compound & space group & system & functional & remark & result & experiment \\
\hline
YOS & Cmce, No. 64 & - & r²SCAN & - & one-dimensional rms displacement of Y atoms at 298 K 0.070 angstrom; one-dimensional rms displacement of O atoms at 298 K 0.078 angstrom; one-dimensional rms displacement of S atoms at 298 K 0.094 angstrom & - \\
Zr$_{5}$CN$_{4}$ & R$\bar{3}$m, No. 166 & - & r²SCAN & - & maximum phonon energy 78 meV & - \\
AgF & Pm-3m & electrons & r2SCAN + SOC & The undoped crystal's own electrons and holes change the coefficient by 10 μV/K or more up to 10¹⁹ per cm³ at 300 K, up to 10²⁰ at 600 K and up to 10²⁰ at 900 K, and the second set's often at heavier doping and lower temperature too. Those values hang on the overlap, and on giving electrons and holes the same relaxation time. r2SCAN can close a real gap. HSE06 gives these bands a gap of 1.18 eV & Seebeck coefficient (1e+18 cm⁻³ doping, 600 K) -34 uV/K; Seebeck coefficient (1e+19 cm⁻³ doping, 600 K) -37 uV/K; Seebeck coefficient (1e+20 cm⁻³ doping, 600 K) -55 uV/K & - \\
strontium tin telluride (Sr$_{3}$SnTe$_{4}$) & P4/mmm, No. 123 & - & r2SCAN+rVV10 & has imaginary modes & frequency of the most unstable phonon mode -66 cm-1; high-frequency edge of the phonon DOS 164 cm-1; frequency of the uppermost LO branch as q → 0 164 cm-1 & - \\
monoclinic tungstia & P2$_{1}$/c, No. 14 & - & r²SCAN & - & high-frequency edge of the phonon DOS 1075 cm-1; average phonon wavenumber 404 cm-1; Debye temperature θ$_{D}$ from the average phonon frequency 774 K; largest gap in the phonon spectrum 88 cm-1; ZPE 75.1 meV/atom; specific heat at constant volume at 298 K 0.313 kJ/(kg K) & WO3 (phase not stated): Debye temperature 380 K (1 to 55 K, calorimetric, heat capacity) \\
dhcp cobalt metal & P6$_{3}$/mmc, No. 194 & - & PBEsol & - & spin-resolved plasma frequency (majority channel) 5.0 eV; Fermi-level DOS of majority-spin electrons 0.15 per eV per atom; e–ph coupling parameter λ$_{maj}$ of majority-spin electrons 0.068; transport EPC parameter in the majority spin channel 0.063; ω$_{p}$ for minority-spin electrons 3.7 eV; minority-spin DOS at E$_{F}$ 0.69 per eV per atom & - \\
RbGaCr2O8 & C2/m & - & r²SCAN & - & formation energy per atom -1.97 eV/atom & - \\
AuSbSe & Cm, No. 8 & T/K = 300 & r2SCAN+rVV10 & - & median free path of the heat carriers 28 nm; thermal-conductivity-weighted median phonon group velocity 1.5 km/s; median phonon lifetime (heat-carrying modes) 18 ps & - \\
cupric selenite & P2$_{1}$/c, No. 14 & - & r2SCAN+rVV10 & - & high-frequency edge of the phonon DOS 846 cm-1; frequency of the uppermost LO branch as q → 0 846 cm-1; average phonon wavenumber 355 cm-1; Debye temperature θ$_{D}$ from the average phonon frequency 682 K; largest gap in the phonon spectrum 42 cm-1; ZPE 66.1 meV/atom & - \\
Sr3Fe2O5Br2 & I4/mmm & - & r2SCAN+U+rVV10 & - & formation energy per atom -2.46 eV/atom & - \\
alpha-lithium iron(II) phosphate & - & - & r2SCAN+U and HSE06 & - & frequency of the most intense IR-active phonon 929 cm-1; absolute infrared intensity of the most intense band 978 km/mol; infrared intensity sum 4388 km/mol; highest polar LO phonon frequency 1169 cm-1 & - \\
NiAs-type nickel polonide & - & - & PBEsol + SOC & - & resistivity at 300 K with current parallel to a 22 uOhm cm; electrical resistivity along the c axis at 300 K 21 uOhm cm & - \\